First-principles data

## reduced-density amorphous InGaZnO4 (ρ = 4.75 g cm⁻³), nearest metal to an H on metal at an O vacancy holding one H (charge -1; with two electrons trapped on metals)
HSE06 ΔSCF on r2SCAN geometries results
remark: not checked against measurements; a learned potential made the glass; most sites may ionize in a larger cell; some sites include a lasting rearrangement of the glass; most sites are probably less stable than at charge +1
1-standard-deviation spread of the Ga 2p XPS chemical shift over the 17 sites at which that atom is gallium: 0.29 eV